Computed values

Within r2SCAN+rVV10 shifted to the HSE06 gap, RbCaPuBr6 [P-31c] is found to have a direct absorption onset at α = 1 μm⁻¹ of 5.45 eV, a computed onset–gap separation (E_onset − E_gap) of 1.96 eV, a direct absorption onset at α = 10 μm⁻¹ of 6.10 eV, a direct absorption coefficient at 589 nm of 0.00 per μm and a theoretical maximum power conversion efficiency of a 0.5 μm thick solar cell from direct absorption of 0.1 %. Within r2SCAN shifted to the HSE06 gap, Li4PdSnO6 [C2, No. 5] is found to have a direct absorption onset at α = 1 μm⁻¹ of 3.96 eV, a computed onset–gap separation (E_onset − E_gap) of 0.32 eV, a direct absorption onset at α = 10 μm⁻¹ of 4.14 eV, a direct absorption coefficient at 589 nm of 0.00 per μm and a theoretical maximum power conversion efficiency of a 0.5 μm thick solar cell from direct absorption of 0.1 %.